Computed values

An isolated sheet of SnO was studied in PBEsol (remark: doubtful: it relaxed to a cell whose proportions differ from the given one's by over 8%), where its ionization energy equals 5.46 eV.
In experiments on unstrained MgSiN2 (Pna21), the density is 3.12 g/cm³ (X-ray density, X-ray powder diffraction). chalcopyrite MgSiN2 [I-42d] (-1% uniaxial strain along [001]) was studied in PBEsol, where its lattice constant a equals 4.626 Å, its lattice constant c equals 7.911 Å, its density equals 3.154 g/cm³, its mean distance to the nearest neighbour equals 1.839 Å, its shortest distance from Mg to its first shell of neighbours equals 2.099 Å and its longest distance from Mg to its first shell of neighbours equals 2.099 Å.
Zn2SnGeN4 [Pc] (+0.75% uniaxial strain along [001]) was studied in LDA (remark: doubtful: the differences between the cells may be largely numerical noise or rounding), where its hole mass (harmonic mean over directions) equals 0.299 m_e.
Ba3HfTi2O9 [P4mm] was studied in PBE, where its lowest optical phonon at the zone centre (negative if imaginary) equals -266.7 cm⁻¹.
La2Sc4InGaN8 [Cmmm] was studied in SevenNet-0 (machine-learned potential), where its volume equals 13.2 Å³/atom.
Within HSE06, VTa3S8 [P3m1] is found to have a largest spin moment on one atom of 1.086 μB.
Within rSCAN, VNbSiN [R3m] (at 1.5 GPa) is found to have a density of states within about 0.2 eV of the Fermi level of 0.909 states/eV per atom and a mean Fermi velocity of 3.052 10⁵ m/s.
PdSe2O5 [C2/c] (-2% biaxial strain in the (010) plane) was studied in LDA, where its energy relative to the unstrained cell equals 3.055 meV/atom and its mean in-plane stress, positive in tension equals -2.077 GPa.
ordered Sn0.75Si0.25O2 [P2/m] (at 10 GPa) was studied in r²SCAN, where its hole mass (harmonic mean over directions) equals 1.555 m_e.
PtPdHf2GeSi [Pmm2] was studied in PBE0, where its calculated smallest direct gap equals 1.837 eV.
As3SbSe3Te3 [Pm] was studied in r²SCAN+rVV10 (remark: without LO-TO splitting), where its top optical phonon equals 230 cm-1.
cubic perovskite NbKO3 was studied in GW (G0W0@PBE), where its calculated band gap equals 2.26 eV.
TaO2F [P4_2/mmc] (+1.5% biaxial strain in the (001) plane) was studied in PBE, where its lattice constant a equals 4.037 Å, its lattice constant c equals 7.754 Å, its density equals 6.095 g/cm³, its mean distance to the nearest neighbour equals 1.979 Å, its shortest distance from O to its first shell of neighbours equals 1.939 Å and its longest distance from O to its first shell of neighbours equals 2.019 Å.
Within PET-OMat-S (machine-learned potential), Fe4RbCsAs4 [Cmmm] is found to have a shear modulus (Hill average) of 20.34 GPa and a Young's modulus (Hill average) of 50.45 GPa.
Hf2SSe2Te [P3m1] (at 1.5 GPa) was studied in PBE+D3(BJ), where its density of states within about 0.2 eV of the Fermi level equals 0.210 states/eV per atom.
Within LDA, Sn2Ge2SeSTe2 [Pm] (-1.5% biaxial strain in the (001) plane) is found to have a volume of 24.8 Å³/atom.